Q: What does ωB97X-D3(BJ) give for gaseous WH4⁺ (doublet, cation of: tungsten tetrahydride)?
A: The center–ligand internuclear distance R(W–H) is 1.674 Å, the smallest H–W–H bond angle is 107 deg and the maximum H–W–H valence angle is 111 deg.

Task: estimate the HSE06 (partly with r2SCAN force constants) + T-matrix and Boltzmann transport result for interstitial F in BN (space group F-43m) (charge -1, no free-carrier scattering, 1e20 defects/cm³, 300 K, relaxation-time approximation) (remark: the same calculation in r2SCAN missed its lab check on dopants that give free carriers; the defect's scattering is probably a little low).
Answer: phonon frequency at 50% thermal conductivity accumulation 5.5 THz and phonon mean free path at 50% cumulative thermal conductivity 590 nm

Task: estimate the ωB97M-V/SMD//B3LYP-D4 with no outer waters result for the aqueous conversion of [Fe(C2H8NO)2(OH)2(H2O)2]³⁺ (octahedral, sextet, ligand bound by 2 alcohol OH, protonated at amine N ×2 and coordinated alcohol O ×2) to [Fe(C2H7NO)2(H2O)3]³⁺ (octahedral, sextet, ligand bound by 1 alcohol O, 1 alcohol OH and 1 amine N, protonated at amine N and coordinated alcohol O) (balanced by liquid water; ligand, in any protonation state: ethanolamine) (remark: not checked against measurements).
Answer: change in standard Gibbs free energy at 25 °C -0.2 kJ/mol

Task: estimate the harmonic transition-state theory on optB88-vdW//rev-vdW-DF2 result for the N₂H₄ + F → NH₂NH + HF reaction with all species adsorbed on Mo(110) (remark: the same calculation in rev-vdW-DF2 missed its lab check on barriers).
Answer: common logarithm of the rate constant of the back reaction in s⁻¹ per site, at 300 °C and unit coverages 8.8

Task: estimate the HSE06 on r2SCAN geometries result for an O atom (bonded to 1 In, 1 Ga and 1 Zn; 3.94 Å from the defect) at an O vacancy (charge +2; the missing O was bonded to 1 In and 2 Zn; nearest metals Zn at 2.2 Å, In at 2.4 Å, Zn at 3.0 Å, Ga at 3.1 Å and Ga at 3.2 Å) in low-density amorphous InGaZnO₄ (5.24 g/cm³) (remark: such values missed their lab check; a learned potential made the glass).
Answer: ¹⁷O quadrupolar coupling constant C_Q 4.44 MHz

Q: What does RPBE give for a junction of two fcc Cu(111) electrodes with 3 F atoms per nm² between them (listed from the bottom up, close-packed rows parallel, the two leads aligned) (remark: the same calculation in r2SCAN missed its lab check; an idealized interface; the parted faces rebuild)?
A: The W_sep (weakest cleavage plane) is 1.50 J m-2.

Q: What does B2GP-PLYP-D3(BJ)//ωB97X-D3(BJ) give for the gas-phase dissociative electron attachment e⁻ + Si(iBu)Cl2 → SiCl2 + iBu⁻ (remark: not checked against measurements)?
A: The 0 K thermochemical threshold energy is 1.99 eV.

Task: estimate the ωB97M-V//r2SCAN+rVV10 result for the reaction Ga(CH3)3(g) → Ga(CH3)2* + CH3* (dissociative adsorption; Ga(CH3)2 goes to the N atom and CH3 to the Al atom) at two bonded surface atoms (bare Al and bare N) on clean GaN(10-10) (1.32 nm² cell) (remark: not checked against measurements).
Answer: overall reaction energy, from the separated reactants to the product -2.58 eV

Q: What does ωB97M-V//ωB97X-D3(BJ) give for gaseous MnO(OH)2 (name: dihydroxooxomanganese) (remark: spin-contaminated)?
A: The O 2p AO contribution to the ionized MO (vertical ionization) is 74 %, the Mn 3d AO contribution to the ionized MO (vertical ionization) is 25 % and the RMS radius of the orbital vacated by vertical ionization is 1.2 Å.

Task: estimate the hybrid DFT (HSE06) result for a vacancy on the nitrogen sublattice (V_N) in sinoite (disilicon dinitride oxide) (charge +2, spin 1/2, about C1 symmetry, nucleus: N with 3 Si at 1.68 to 1.75 Å, 3.21 Å from the atom with the most spin) (remark: this charge is never the stable one).
Answer: ¹⁴N A-tensor eigenvalue of smallest magnitude 5.87 MHz, ¹⁴N A-tensor eigenvalue of intermediate magnitude 6.00 MHz, principal ¹⁴N hyperfine coupling constant of largest magnitude 21.0 MHz and core-polarization contribution to the ¹⁴N isotropic hyperfine coupling constant -4.79 MHz

Task: estimate the r2SCAN-D4/SMD//B3LYP-D4 result for the aqueous cleavage of the Si-N bond of Si(NHSiH3)2(OH)-NHSiH3 (a cluster model of silicon nitride) by two HF (3 further explicit waters, etchant at 1 mol/L, its parts already together, associative path) (remark: this method missed its lab check).
Answer: Gibbs free energy of the reactant complex relative to the separated reactants at 25 °C 13.3 kJ/mol, G(TS1) − G(separated reactants) for Si–F bond formation with H transfer at 25 °C 40.6 kJ/mol, free energy of the adduct intermediate relative to the isolated reactants at 25 °C -6.9 kJ/mol, Gibbs free energy of TS2 (Si–N bond cleavage) relative to the separated reactants at 25 °C -4.7 kJ/mol and G(product complex) − G(separated reactants) at 25 °C -53.5 kJ/mol

Q: What does PBE0-D3(BJ)/SMD//B3LYP-D4 give for Si–O bond scission by water in the aqueous phase for silicon oxynitride modeled as the Si(NHSiH₃)(OSiH₃)(OH)-OSiH₃ cluster (3 further explicit waters, in pure water, associative path) (remark: this method missed its lab check; the change with temperature is unreliable)?
A: The base-10 logarithm of the per-bond Eyring rate (s⁻¹) in neat water at 80 °C is -0.1 and the base-10 logarithm of the per-bond Eyring rate (s⁻¹) in neat water at 160 °C is 0.4.

Q: What does DFT-PBEsol give for a P_Al substitutional defect at the Σ9 (221)[11̄0] symmetric tilt GB in NiAl (CsCl type) (one solute atom per 0.74 nm²) (remark: not checked against measurements)?
A: The min E_seg vs. substitutional solute in bulk NiAl (E_seg < 0: segregation favored) is -0.91 eV.

Task: estimate the BEEF-vdW on rev-vdW-DF2 geometries result for an ordered monolayer of the carboxylic acid C9H18O2 (R-COOH → RCOO* + ½ H2, R = octyl) on bare Ta(110) substrate (remark: this kind of calculation missed its lab check; at one density or more, a carboxylate has bent over, and binds through its carbon too).
Answer: SAM packing density with the lowest energy per adsorbate (3.72 vs 4.35 vs 5.21) 3.72 molecules/nm²

Q: What does r2SCAN-D4//ωB97X-D3(BJ) give for the unimolecular gas-phase decomposition of BCl(PH₃) to BCl + PH₃ (remark: not checked against measurements; a ground state's spin is unsure; the neutral has a lower form)?
A: The bond dissociation energy at 0 K is 0.09 eV.

Task: estimate the rev-vdW-DF2 result for splitting of CH₃CCHCCH₂* into CH₃CCH* + CH₂C* on the mixed aluminum/rhodium-terminated RhAl(110) surface (remark: the barrier may be too low, as DFT didn't follow the whole path).
Answer: C–C separation in the transition state of the bond undergoing scission 2.22 Å, ν_imag of the transition state (magnitude, slab frozen) 134 cm^-1, Q_ads^TS (Bader, net) -1.69 e and ΔZPE‡ (forward) -0.07 eV

Task: estimate the ωB97M-V//ωB97X-D3(BJ) result for the gas-phase dissociation SeH(iPr)⁺ → Se(iPr)⁺ + H (remark: not checked against measurements).
Answer: 0 K dissociation energy 3.11 eV

Q: What does DFT (r2SCAN) give for the (111) γ-surface point halfway along 1/6[112̄] in a random fcc Al₀.₉₁₇Cu₀.₀₈₃ alloy (without segregation) (remark: rough)?
A: The increase in separation across the fault, along the fault normal is 0.09 Å.

Q: What does DFT (r2SCAN) give for a Zn atom (neighbours O at 1.91, 1.93 and 1.99 Å; H at 1.73 Å; nearest metal Zn at 2.94 Å; 1.73 Å from the defect) at an O vacancy holding one H (charge -1; as H on metal; the missing O was bonded to 3 In and 1 Zn; nearest metals Zn at 1.9 Å, In at 2.2 Å, In at 2.2 Å, In at 2.8 Å and Zn at 3.5 Å) in amorphous In-Ga-Zn-O (In:Ga:Zn = 2:1:1) (remark: such values missed their lab check; a learned potential made the glass; it may ionize in a larger cell; metals trap two of the electrons, and in HSE06 such forms are almost never as stable as charge +1; the sign means little, as η is near 1)?
A: The ⁶⁷Zn quadrupole coupling constant (C_Q) is -16.3 MHz and the quadrupolar asymmetry parameter ηQ is 0.91.

Q: What does PBEsol on rescaled r2SCAN geometries give for one additional C atom incorporated in an amorphous W₂N matrix (in one cell, at the most stable site, with nearby atoms W 2.12, W 2.14, W 2.16, W 2.17, W 2.18, W 2.19 Å away, without zero-point energy) (remark: not checked against measurements; a learned potential made the glass)?
A: The solution energy at the most stable site (per atom, from diamond) is -1.49 eV.

Task: estimate the DFT (r2SCAN) result for an O atom (bonded to 3 Zn; to 4 Zn without the defect; 2.98 Å from the defect) at an O vacancy (charge +2; the missing O was bonded to 1 Ga and 2 Zn; nearest metals Zn at 2.0 Å, Ga at 2.0 Å, Zn at 2.5 Å, Zn at 3.2 Å and Ga at 3.2 Å) in amorphous Ga-Zn-O with Ga:Zn = 1:5 (remark: not checked against measurements; a learned potential made the glass; without the cell's charged background, about 0.2 eV higher per unit of positive charge; with the core hole its sign may differ).
Answer: initial-state O 1s core-level binding energy shift relative to the O average in the defect-free film -0.19 eV and O 1s binding energy shift without final-state effects, relative to the same atom in the absence of the defect 0.10 eV

Q: What does DD-r2SCAN give for the strontium–hydrogen complex (Sr_Hf–Hᵢ) in monoclinic hafnia (space group P2₁/c) (net spin 1 μB at charge -2 and 0 μB at charge -3) (remark: one charge is never the lowest (negative U); the pair isn't bound at some charges)?
A: The mass-weighted structural difference ΔQ = (Σ mi ΔR_i²)^½ between charge states -2 and -3 is 4.85 amu^½ Å and the maximum displacement of any atom between the q = -2 and q = -3 geometries is 0.63 Å.

Q: What does hybrid DFT (HSE06) give for Ge on Al's site in GaAl7N8 (space group Cm) (an ordered alloy, on the 4b site with 4 N neighbours at a mean 1.89 Å) (remark: this charge state isn't settled)?
A: The Ge–N nearest-neighbour bond length for charge +1 is 1.86 Å, the Ge displacement from the ideal lattice site, charge state +1 is 0.01 Å, the Ge–N nearest-neighbour bond length for charge -1 is 1.99 Å and the Ge displacement from the ideal lattice site, charge state -1 is 0.04 Å.

Task: estimate the PBEsol on r2SCAN geometries result for 1/3[202̄1̄](011̄2) slip in rhombohedral gallium(III) oxide (space group R3̄c) (between atomic planes 1.43 Å apart) (remark: not checked against measurements).
Answer: unstable SFE with out-of-plane relaxation only 3265 mJ/m²